Compound  Space group  System  Method  Remark  Result
Ba2Cu4SnGe3  P-4m2  Cu(Ge)⁰ (4-fold site), 30-site supercell  r²SCAN  -  average outward displacement of the defect's nearest neighbors 0.086 angstrom; maximum host-atom displacement 0.125 angstrom
YHf4Ru5  P4/mmm  -  r²SCAN  -  electronic DOS in a window of about ±0.2 eV centered on the Fermi energy 0.214 states/eV per atom
Pd  Fm-3m  Re substituting for Pd, 12.5% Re  HISS  doubtful  net spin magnetization integrated over the cell 2.284 Bohr magnetons
CsRbH2BrCl3  C2  -  SCAN+rVV10  -  enthalpy of formation -1.45 eV atom⁻¹